Compound & Symmetry & Case & Theory & Result \\
\hline
Ru2CuAl6 intermetallic & C2/m, monoclinic & at 2.5 GPa & AM05 & density of states within about 0.2 eV of the Fermi level 0.205 states/eV per atom \\
PtLi5 intermetallic & C2/m, monoclinic & - & r²SCAN & density 3.925 g/cm³; mean distance to the nearest neighbour 2.635 Å; lattice constant a 8.998 Å; lattice constant b 2.845 Å; lattice constant c 8.344 Å; β of the conventional cell 114.4 ° \\
NaRuO3 (sodium ruthenium oxide) & R-3m, rhombohedral & - & MACE-MPA-0 (machine-learned potential) & lowest optical phonon at the zone centre (negative if imaginary) -228.5 cm⁻¹ \\
Co3CuAl4 intermetallic & P3m1, trigonal & - & r²SCAN+rVV10 & density of states within about 0.2 eV of the Fermi level 0.414 states/eV per atom; spin polarisation near the Fermi level -27.07 %; largest spin moment on one atom 1.837 μB \\